## Al_1 on Zr(0001)
PBEsol results
nearest-neighbor Zr distance at the saddle point of the minimum-barrier hop: 2.69 angstrom
adatom z coordinate at the saddle point of the easiest hop, with the clean surface's topmost atom at z = 0: 1.99 angstrom
magnitude of the adatom's Hirshfeld magnetic moment (spin only) at the easiest hop's transition state: 0.00 Bohr magnetons